First-principles data

1. gallium nitride, substitutional rhodium impurity at the gallium site, charge +2, atom: Rh with 4 N at 1.92 to 1.95 Å, part of the defect: r²SCAN ΔSCF (remark: such values missed their lab check, which had only other elements) initial-state term of ΔE_B(Rh 3d) (reference: interstitial Rh, defect charge -1) 6.32 eV